First-principles data

r2SCAN+rVV10 gives the reaction O-H* + AlMe2(OiPr) → O-AlMe(OiPr)* + CH4 (AlMe2(OiPr) = isopropoxodimethylaluminium) at a full inhibitor layer of (dimethylamino)trimethylsilane (bound by SiMe3(NMe2) + H* → SiC3H9* + C2H7N; 2.8 per nm²), less one molecule per cell, on a-SiO$_{2}$ slab with 4.1 surface OH per nm² (1.45 nm² supercell) (remark: not checked against measurements; an unconfirmed saddle; one patch of a glass that a learned potential made; the slab has a lower form) a saddle-point energy relative to the isolated reactants of -0.46 eV, an activation energy E$_{a}$ referenced to the adsorbed state of 0.65 eV and a shift of the transition-state energy by the inhibitor, inhibited less uninhibited surface, each at its best site of 0.76 eV.